Computed values

Calculations on Nb$_3$Se$_2$Te$_4$ (C2/m, #12) with r²SCAN+rVV10 yield a net moment of 0.0 μB per atom. Calculations on the (110) surface of Mn2Fe (I4/mmm) with r²SCAN yield a surface energy of 1.8 J/m². With r²SCAN, we obtain for the (010) surface of Cu2CdSiTeS3 (Cm) a surface energy of 0.5 J/m². With HSE, we obtain for B$_2$C$_2$Mg (Pnnm, #58) a theoretical band gap of 2.2 eV. With r²SCAN, we obtain for GeK$_2$O$_{12}$Te$_3$ (R-3m, #166) an energy of formation of -1.4 eV per atom. Calculations on CdCo$_{16}$Ge$_7$O$_{32}$ (P-43m, #215) with r²SCAN+U yield an energy of formation of -1.5 eV per atom. With HSE, we obtain for GeMg$_2$N$_4$Sn (Pmn2$_1$, #31) a complexity factor of the electrons in HSE06 of 1, an electron mass in HSE06, in the lightest direction of 0.19 mₑ, an electron mass in HSE06, in the heaviest direction of 0.25 mₑ, a least vertical distance from the electrons' band to the next, near its edge, in HSE06 of 2 eV, an assured complexity factor of the electrons in HSE06 of 1 and an assured density-of-states mass of the electrons in HSE06 of 0.22 mₑ. With r²SCAN, we obtain for a CSbTi$_3$(130) slab (Cmcm, #63) a work function of 4.0 eV. With r²SCAN+rVV10, we obtain for As$_2$Mg$_2$Sr (P-3m1, #164) a shear modulus of 41 GPa and a Young's modulus of 97 GPa. Calculations on Ba5Sb4 (Cmce) with r²SCAN+rVV10 yield a density of 5.32 g/cm³, an energy above competing phases of -38 meV/atom and a cohesive energy of 3.79 eV/atom. When Ba5Sb4 (Gd5Si4 type, Pnma) is measured, the density is 5.37 g/cm³ (X-ray density, X-ray diffraction). Calculations on AuLaMgP$_2$ (P3m1, #156) with r²SCAN yield a shear modulus of 41 GPa and a Young's modulus of 106 GPa. With r²SCAN, we obtain for an O$_{32}$VZr$_{15}$(012) slab (P1, #1) (remark: may be polar) a surface energy of 1.2 J/m².